First-principles data

* α-cristobalite SiO2(101) with 4.9 single silanols per nm², C atom (in C12H31AlN3; bonded to 2 H, N and C; C-N 1.45 Å, C-C 1.53 Å; one of 4 alike) of reacted Al(NEt2)3 (turned into C12H31AlN3 (with H from the slab, on O)), coverage 0.61 per nm²: r2SCAN on r2SCAN+rVV10 geometries (remark: other products may be lower) Bader charge of C (ground state) 0.41 e, Bader charge of C (with the core hole, counting its charge) -0.72 e, adsorbate's gain of Bader electrons with the core hole (which overstates the charge transfer) 0.07, range of the initial-state C 1s shifts over the like atoms (highest less lowest) 0.46 eV
* Sc2Ni2In [P4/mbm, #127], structure optimized with r2SCAN: DFT-PBEsol ballistic conductance per area (across the (001) plane) 0.524 ×10¹⁵ S/m², ballistic conductance per area (across the (100) plane) 0.348 ×10¹⁵ S/m², ballistic conductance per area (across the (110) plane) 0.336 ×10¹⁵ S/m², ballistic conductance per area (across the (101) plane) 0.536 ×10¹⁵ S/m², ballistic conductance per area (across the (111) plane) 0.527 ×10¹⁵ S/m²
* gas-phase dissociative ionization e⁻ + ScCp → Sc + Cp⁺ + 2 e⁻: ωB97M-V//ωB97X-D3(BJ) (remark: not checked against measurements) thermochemical threshold energy at 0 K 11.74 eV
* hydroxylated monoclinic ZrO2(-111) with 4.5 bridging OH nm⁻², reaction O-H* + HfCp(NMe2)3 → O-Hf(C5H5)(NMe2)2* + HNMe2 (HfCp(NMe2)3 = (cyclopentadienyl)tris(dimethylamido)hafnium), 1.33 nm² supercell, gas pressure 10 Pa: transition-state theory on ωB97M-V//r2SCAN+rVV10 (remark: r2SCAN+rVV10 missed its lab check on sticking probabilities; a lower, reacted state exists; includes a rearrangement of the surface) log10 of the net rate per site in s⁻¹, ignoring competing reactions (150 °C) 4.1, log10 of the net rate per site in s⁻¹, ignoring competing reactions (250 °C) 4.1, log10 of the net rate per site in s⁻¹, ignoring competing reactions (350 °C) 4.0, log10 of the net rate per site in s⁻¹, ignoring competing reactions (450 °C) 3.3
* surface reaction CH2NH_ads → CH2_ads + NH_ads at the Al/Rh-terminated (110) surface of RhAl: r2SCAN+rVV10//rev-vdW-DF2 (remark: not checked against measurements) reaction energy (each species adsorbed separately) -0.11 eV
* adlayer of atomic Si on Si-terminated IrSi(011) (axes b < a < c), surface cell area 1.57 nm²: rev-vdW-DF2 work function (10.2 per nm²) 4.92 eV, mean Bader charge per adsorbate (10.2 per nm²) 0.28 e, work function (12.7 per nm²) 4.72 eV, mean Bader charge per adsorbate (12.7 per nm²) 0.20 e, work function (16.5 per nm²) 4.77 eV, mean Bader charge per adsorbate (16.5 per nm²) 0.16 e
* polar orthorhombic (Pca21) HfO2 with Pb on 3.12% of the cation sites and compensating vacancies on 1.56% of the O sites, stress-free, one quasi-random Hf31PbO63 cell: r2SCAN+rVV10 mean Bader charge of Pb 1.36 e, mean Bader charge of Hf 2.73 e, mean Bader charge of O -1.36 e
* reaction of Br2 with Si(OH)3(SiH3) in water to give SiBr(OH)3 and SiH3Br, pure water as a continuum only, non-dissociated solutes at 1 mol/L: DLPNO-CCSD(T)/CBS//B3LYP-D4 plus ωB97M-V/SMD solvation (remark: checked against only a few measurements) Gibbs energy of reaction at 25 °C -296.6 kJ/mol
* amorphous InGaZnO_x (In/Ga/Zn molar ratio 10/1/1), In atom (neighbours O at 2.08, 2.11, 2.21, 2.23 and 2.43 Å; H at 1.87 Å; nearest metal In at 3.11 Å; 1.87 Å from the defect) at interstitial H (charge -1; as H on metal; nearest metals In at 1.9 Å, In at 2.2 Å, In at 2.6 Å, In at 3.2 Å and In at 3.3 Å): HSE06 on r2SCAN geometries (remark: such values missed their lab check, which had only other elements; a learned potential made the glass; usually not the lowest form at this charge) quadrupole coupling C_Q of ¹¹⁵In 381 MHz, field-gradient asymmetry η 0.56
* reaction NH3* → NH2* + H* on Ru(0001) precovered with 2.0 tmm per nm², 1.02 nm² cell, tmm: trimethylenemethane: rev-vdW-DF2 (remark: not checked against measurements) reaction energy (each species adsorbed separately) -0.39 eV
* hydroxylated β-Ga2O3(010) surface with 5.8 terminal and 5.8 bridging OH groups per nm², band of the bend of OH bonded to two Ga (the 6th highest in wavenumber of 6 such; 2 modes per cell), cell area 1.4 nm²: DFT-PBEsol (remark: not checked against measurements; rough, from few k-points) infrared intensity (per cell, summed over both in-plane directions) 600 km/mol
* SiClF3–NiSi(010) adsorption system (nickel/silicon surface termination, Miller indices in the b < a < c setting): detailed balance with unit sticking on optB88-vdW//rev-vdW-DF2 (remark: the same calculation in rev-vdW-DF2 missed its lab check on binding energies) log10 of the desorption rate constant in s⁻¹ (200 °C) 12.6, log10 of the desorption rate constant in s⁻¹ (300 °C) 13.0, log10 of the desorption rate constant in s⁻¹ (400 °C) 13.3
* Lu2Ni2In [P4/mbm, #127], structure optimized with r2SCAN: r2SCAN + SOC mean Fermi velocity 4.56 ×10⁵ m/s
* amorphous InGaZnO_x (In/Ga/Zn molar ratio 2/2/1), O atom (bonded to 1 In and 2 Ga at 1.84 to 2.34 Å), no defects, quench #1: DFT-r2SCAN (remark: such values missed their lab check; a learned potential made the glass) quadrupole coupling C_Q of ¹⁷O 4.50 MHz, field-gradient asymmetry η 0.68
* an O vacancy holding one H in amorphous InGaZnO4 of low density (4.75 g/cm³), charge 0, with H bonded to Zn at 1.75 Å, Zn at 1.76 Å, In at 2.33 Å, and 2.69 Å from the nearest O: DFT-r2SCAN (remark: a learned potential made the glass) Bader charge of H -0.47 e
* gaseous YCl3(OMe2)⁻, doublet, anion of: trichloro(dimethyl ether)yttrium: ωB97X-D3(BJ) highest Hirshfeld spin population on one Cl atom 0.02, Hirshfeld spin population on the dimethyl ether ligand 0.12
* non-crystalline Si3N4 with 4.3 surface NH2 and 4.3 surface NH per square nanometer, bis(ethylcyclopentadienyl)ruthenium adsorbed on a full inhibitor layer of butanal (bound by butanal → C4H8O*; 0.9 per nm²), 1.16 nm² supercell, gas pressure 10 Pa: transition-state theory on rev-vdW-DF2//r2SCAN+rVV10 (remark: not checked against measurements; one patch of a glass that a learned potential made; the slab has a lower form; with estimated vibrations) log10 of the equilibrium fractional coverage by the intact molecule, ignoring reactions (250 °C) -6.0
* Pt (111), bare, reaction Ru(tmm)(CO)3 → Ru(tmm)(CO)2* + CO* (Ru(tmm)(CO)3 = tricarbonyl(trimethylenemethane)ruthenium) at a full inhibitor layer of bis(dimethylamino)dimethylsilane (bound by SiMe2(NMe2)2 → SiC6H17N2* + ½ H2; 1.2 per nm²), less one molecule per cell,, 1.67 nm² supercell: r2SCAN+rVV10 Bader charge of the reacting Ru atom at the transition state 0.69 e, Bader charge of the reacting C atom at the transition state 1.04 e
* Si(111), with one H on each top Si atom, etch step (*Si)3SiH + H(g) → (*Si)2SiH2 + *Si• (H• breaking the Si-Si back bond), 1.15 nm² cell: HSE06-D3(BJ)//r2SCAN+rVV10 with a ωB97M-V cluster correction (remark: not checked against measurements) reaction energy (from the separated reactants to the product) -0.78 eV
* Sc_Al–V_N complex at the 180° (21-30) domain wall in wurtzite AlN, IDB*, kink density 1 per 2.5 cells, wall displacement via kink migration, defect charge state q = +1, located at (0.333, 0.667, 0) and (0.333, 0.667, 0.5) in the non-polar reference (parent) cell, wall coverage one per 82 Å²: HSE06 on r2SCAN+rVV10 geometries (remark: not checked against measurements; uncorrected for its images' field, which can attract the wall) binding energy to the wall (positive if they attract) 0.243 eV, size of its energy difference between the two domains 0.199 eV
* C2H2 adsorbed on Mo(111): detailed balance with unit sticking on optB88-vdW//rev-vdW-DF2 (remark: the same calculation in rev-vdW-DF2 missed its lab check on binding energies) log10 of the desorption rate constant in s⁻¹ (200 °C) -17.5, log10 of the desorption rate constant in s⁻¹ (300 °C) -11.5, log10 of the desorption rate constant in s⁻¹ (400 °C) -7.3
* Al6Re [Cmcm, #63], crystal structure from r2SCAN, cell edges b, a, c in order of increasing length: DFT-HSE06 product ρλ of resistivity and mean free path (constant mean free path, along a) 56.2 ×10⁻¹⁶ Ω m², product ρλ of resistivity and mean free path (constant mean free path, along b) 27.6 ×10⁻¹⁶ Ω m², product ρλ of resistivity and mean free path (constant mean free path, along c) 21.6 ×10⁻¹⁶ Ω m², product ρλ of resistivity and mean free path (constant mean free path, from the conductivity's mean over directions) 29.9 ×10⁻¹⁶ Ω m²
* AlN, layered hexagonal, buckling suppressed by constraint, Hf dopant on 18.8% and compensating V_cation on 6.25% of cation sites, zero pressure, one Al36Hf9N48 SQS: DFT-PBEsol (remark: not checked against measurements) lattice constant a 3.387 Å, lattice constant c 4.270 Å
* gaseous bis(cyclopentadienyl)dimethylhafnium (HfCp2Me2), C atom (bonded to 3 H and Hf; one of 2 alike), isolated molecule: r2SCAN ΔSCF on r2SCAN+rVV10 geometries (remark: its lab check passed, but lacked some of these elements) core-level C 1s binding energy (from the vacuum level, calibrated to one measured line) 288.43 eV, core-level C 1s binding-energy shift (relative to C bonded to 4 H in gaseous CH4) -2.42 eV, initial-state part of the C 1s shift (relative to C bonded to 4 H in gaseous CH4) -0.96 eV, final-state (screening) part of the C 1s shift (relative to C bonded to 4 H in gaseous CH4) -1.46 eV